r²SCAN+rVV10 gives a neutral iron vacancy defect in Fe-Pt-Cu compound FePtCu2 in I-4m2 (32-site supercell) a density of states within about 0.4 eV of the Fermi level of 0.502 states/eV per atom, a spin polarisation near the Fermi level of -49.85 %, a net spin moment of the cell of 26.11 μB and a largest spin moment on one atom of 3.377 μB.

DFT-r2SCAN predicts that tantalum at the niobium position (site 1 of 2) in Nb4ZnAlC2 (niobium zinc aluminum carbide) in P-6m2 (1 of 16 replaced) has a density of states within about 0.4 eV of the Fermi level of 0.425 states/eV per atom.

DFT-r2SCAN predicts that Hf4NiGe (hafnium nickel germanide) in I422 has a density of states within about 0.4 eV of the Fermi level of 0.999 states/eV per atom.

DFT-HSE06 predicts that the Sr-Au-Sn compound Sr3AuSn3 in P-1 has a density of states within about 0.4 eV of the Fermi level of 0.245 states/eV per atom.

HISS gives La2SnPbO2 in P4mm (remark: doubtful) a density of states within about 0.4 eV of the Fermi level of 0.183 states/eV per atom.

DFT-PBEsol predicts that Bi substituting for Nb (12-fold site) in Nb5Te4 in I4/m (1 in 15) has a density of states within about 0.4 eV of the Fermi level of 0.688 states/eV per atom.

TPSS predicts that YbBi2O4Cl in P4/mmm has a density of states within about 0.4 eV of the Fermi level of 0.455 states/eV per atom.

DFT-r2SCAN predicts that neutral antisite copper on the iridium sublattice (next to 12 Ir) in Ir-Cu compound Ir3Cu in P4/mmm (32-site supercell) has a density of states within about 0.4 eV of the Fermi level of 0.842 states/eV per atom.